Q: What does transition-state theory on HSE06-D3(BJ)//r²SCAN+rVV10 give for the reaction [C4H7O2]* + Ru(tmm)(CO)3 → [C4H7O2]Ru(tmm)(CO)2* + CO (Ru(tmm)(CO)3 = tricarbonyl(trimethylenemethane)ruthenium) at a full inhibitor layer of butanoic acid (bound by nPrCOOH + NH2* → C4H7O2* + NH3; 4.3 per nm²) on a-Si3N4 slab terminated by NH2 (4.3 nm⁻²) and NH (4.3 nm⁻²) (10 Pa gas pressure, 1.16 nm² cell) (remark: not checked against measurements; its edge-sharing tetrahedra may be unusually reactive; one patch of a glass that a learned potential made; the slab has a lower form; with estimated vibrations)?
A: The log10 of the net rate per site in s⁻¹, ignoring competing reactions (150 °C) is -22.6, the log10 of the net rate per site in s⁻¹, ignoring competing reactions (250 °C) is -18.3 and the log10 of the net rate per site in s⁻¹, ignoring competing reactions (350 °C) is -15.4.

Task: estimate the transition-state theory on r²SCAN+rVV10 result for the reaction MoO2Cl2 → MoOCl2* + O* at a full inhibitor layer of acetylacetone (enol) (bound by Hacac → C5H7O2* + ½ H2; 2.5 per nm²) on bare (0001) face of ruthenium (10 Pa gas pressure, 1.57 nm² cell) (remark: not checked against measurements; the inhibitors move aside, over an unknown barrier; the product can fall back, so it assumes a further step that takes 1 s; with estimated vibrations).
Answer: log10 of the net rate per site in s⁻¹, ignoring competing reactions (250 °C) -6.0, log10 of the net rate per site in s⁻¹, ignoring competing reactions (400 °C) -7.7 and log10 of the net rate per site in s⁻¹, ignoring competing reactions (550 °C) -8.7